KMnCmWO6 in #4 was studied in r2SCAN+U, where its average volume per atom equals 12.9 Å^3/atom.